## FeGeMn2 [P4/mmm, #123]
DFT (r2SCAN) results
remark: metallic, and in good metals electrons carry most of the heat
bulk modulus divided by modulus of rigidity: 1.79
longitudinal wave speed c_L: 5.00 km/s
v_t: 2.83 km/s
mean sound velocity v_m: 3.14 km/s
θ_Debye: 397 K
κ_L,min: 1.1 W m⁻¹ K⁻¹

## Al2Ga [Pnma, #62]
DFT (r2SCAN) results
remark: metallic, and in good metals electrons carry most of the heat
bulk modulus divided by modulus of rigidity: 3.53
longitudinal wave speed c_L: 5.12 km/s
v_t: 2.32 km/s
mean sound velocity v_m: 2.62 km/s
θ_Debye: 308 K
κ_L,min: 0.85 W m⁻¹ K⁻¹

## CuGa3Y4 [P4/mmm, #123]
DFT (r2SCAN) results
remark: metallic, and in good metals electrons carry most of the heat
bulk modulus divided by modulus of rigidity: 1.78
longitudinal wave speed c_L: 4.64 km/s
v_t: 2.63 km/s
mean sound velocity v_m: 2.92 km/s
θ_Debye: 309 K
κ_L,min: 0.69 W m⁻¹ K⁻¹

## ZnSeO3·H2O [P21/c]
r2SCAN+rVV10 results
bulk modulus divided by modulus of rigidity: 1.50
longitudinal wave speed c_L: 4.06 km/s
v_t: 2.41 km/s
mean sound velocity v_m: 2.67 km/s
θ_Debye: 360 K
κ_L,min: 1.0 W m⁻¹ K⁻¹

## BrO2U [Cmcm, #63]
r2SCAN+rVV10 results
bulk modulus divided by modulus of rigidity: 1.62
longitudinal wave speed c_L: 3.66 km/s
v_t: 2.13 km/s
mean sound velocity v_m: 2.36 km/s
θ_Debye: 256 K
κ_L,min: 0.58 W m⁻¹ K⁻¹

## PdPtSr [Imma, #74]
DFT (r2SCAN) results
remark: metallic, and in good metals electrons carry most of the heat
bulk modulus divided by modulus of rigidity: 2.53
longitudinal wave speed c_L: 3.96 km/s
v_t: 2.02 km/s
mean sound velocity v_m: 2.26 km/s
θ_Debye: 248 K
κ_L,min: 0.60 W m⁻¹ K⁻¹

## BaCoLa2O5 [Immm, #71]
r2SCAN+U results
bulk modulus divided by modulus of rigidity: 2.41
longitudinal wave speed c_L: 5.34 km/s
v_t: 2.76 km/s
mean sound velocity v_m: 3.09 km/s
θ_Debye: 368 K
κ_L,min: 0.97 W m⁻¹ K⁻¹

## Ba2H3I [P-3m1, #164]
DFT (r2SCAN) results
bulk modulus divided by modulus of rigidity: 1.74
longitudinal wave speed c_L: 3.32 km/s
v_t: 1.89 km/s
mean sound velocity v_m: 2.10 km/s
θ_Debye: 218 K
κ_L,min: 0.48 W m⁻¹ K⁻¹

## CuFe2O9Sr3 [P-3m1, #164]
r2SCAN+U results
remark: metallic, and in good metals electrons carry most of the heat
bulk modulus divided by modulus of rigidity: 1.78
longitudinal wave speed c_L: 6.87 km/s
v_t: 3.90 km/s
mean sound velocity v_m: 4.33 km/s
θ_Debye: 575 K
κ_L,min: 1.6 W m⁻¹ K⁻¹

## HfLa2O5 [Pnma, #62]
DFT (r2SCAN) results
bulk modulus divided by modulus of rigidity: 2.25
longitudinal wave speed c_L: 5.37 km/s
v_t: 2.84 km/s
mean sound velocity v_m: 3.17 km/s
θ_Debye: 372 K
κ_L,min: 0.95 W m⁻¹ K⁻¹

## Y4O4S3 [Amm2]
DFT (r2SCAN) results
bulk modulus divided by modulus of rigidity: 2.06
longitudinal wave speed c_L: 6.04 km/s
v_t: 3.28 km/s
mean sound velocity v_m: 3.66 km/s
θ_Debye: 424 K
κ_L,min: 1.1 W m⁻¹ K⁻¹

## Pd2Sb [Cmc21, #36]
DFT (r2SCAN) results
remark: metallic, and in good metals electrons carry most of the heat
bulk modulus divided by modulus of rigidity: 3.29
longitudinal wave speed c_L: 4.29 km/s
v_t: 1.99 km/s
mean sound velocity v_m: 2.24 km/s
θ_Debye: 257 K
κ_L,min: 0.68 W m⁻¹ K⁻¹

## BeF4H4LiN [Pna21, #33]
DFT (r2SCAN) results
bulk modulus divided by modulus of rigidity: 2.47
longitudinal wave speed c_L: 5.51 km/s
v_t: 2.83 km/s
mean sound velocity v_m: 3.17 km/s
θ_Debye: 453 K
κ_L,min: 1.4 W m⁻¹ K⁻¹

## Rb2PdSe16 [P-4b2]
r2SCAN+rVV10 results
bulk modulus divided by modulus of rigidity: 2.53
longitudinal wave speed c_L: 2.60 km/s
v_t: 1.32 km/s
mean sound velocity v_m: 1.48 km/s
θ_Debye: 143 K
κ_L,min: 0.31 W m⁻¹ K⁻¹

## Ge2Nb3SiTi3 [P-62m, #189]
DFT (r2SCAN) results
remark: metallic, and in good metals electrons carry most of the heat
bulk modulus divided by modulus of rigidity: 1.92
longitudinal wave speed c_L: 6.57 km/s
v_t: 3.64 km/s
mean sound velocity v_m: 4.06 km/s
θ_Debye: 477 K
κ_L,min: 1.2 W m⁻¹ K⁻¹

## C2Er2Re [Pnma, #62]
DFT (r2SCAN) results
remark: metallic, and in good metals electrons carry most of the heat
bulk modulus divided by modulus of rigidity: 1.63
longitudinal wave speed c_L: 4.70 km/s
v_t: 2.73 km/s
mean sound velocity v_m: 3.03 km/s
θ_Debye: 358 K
κ_L,min: 0.89 W m⁻¹ K⁻¹

## Rb4SnO4 [P-1]
DFT (r2SCAN) results
bulk modulus divided by modulus of rigidity: 2.68
longitudinal wave speed c_L: 3.44 km/s
v_t: 1.72 km/s
mean sound velocity v_m: 1.93 km/s
θ_Debye: 203 K
κ_L,min: 0.48 W m⁻¹ K⁻¹

## CaCoF6Zn [P-31c, #163]
r2SCAN+U results
bulk modulus divided by modulus of rigidity: 2.68
longitudinal wave speed c_L: 5.64 km/s
v_t: 2.82 km/s
mean sound velocity v_m: 3.16 km/s
θ_Debye: 400 K
κ_L,min: 1.1 W m⁻¹ K⁻¹

## KNdP4O12 [P21]
DFT (r2SCAN) results
bulk modulus divided by modulus of rigidity: 1.33
longitudinal wave speed c_L: 5.39 km/s
v_t: 3.31 km/s
mean sound velocity v_m: 3.65 km/s
θ_Debye: 453 K
κ_L,min: 1.2 W m⁻¹ K⁻¹

## In2AlF5 [I4mm]
r2SCAN+rVV10 results
bulk modulus divided by modulus of rigidity: 6.35
longitudinal wave speed c_L: 2.23 km/s
v_t: 0.81 km/s
mean sound velocity v_m: 0.92 km/s
θ_Debye: 103 K
κ_L,min: 0.30 W m⁻¹ K⁻¹

## NaSi (sodium monosilicide) [C2/c, #15]
DFT (r2SCAN) results
bulk modulus divided by modulus of rigidity: 1.84
longitudinal wave speed c_L: 4.45 km/s
v_t: 2.50 km/s
mean sound velocity v_m: 2.78 km/s
θ_Debye: 288 K
κ_L,min: 0.64 W m⁻¹ K⁻¹

## AlNb6Ti8 [R-3, #148]
DFT (r2SCAN) results
remark: metallic, and in good metals electrons carry most of the heat
bulk modulus divided by modulus of rigidity: 3.51
longitudinal wave speed c_L: 5.29 km/s
v_t: 2.40 km/s
mean sound velocity v_m: 2.71 km/s
θ_Debye: 311 K
κ_L,min: 0.83 W m⁻¹ K⁻¹

## Mg9O24V10 [P-1, #2]
r2SCAN+U results
bulk modulus divided by modulus of rigidity: 2.28
longitudinal wave speed c_L: 8.16 km/s
v_t: 4.29 km/s
mean sound velocity v_m: 4.80 km/s
θ_Debye: 651 K
κ_L,min: 1.9 W m⁻¹ K⁻¹

## BaCoEu2O5 [Immm, #71]
r2SCAN+U results
bulk modulus divided by modulus of rigidity: 2.22
longitudinal wave speed c_L: 5.30 km/s
v_t: 2.81 km/s
mean sound velocity v_m: 3.14 km/s
θ_Debye: 385 K
κ_L,min: 1.0 W m⁻¹ K⁻¹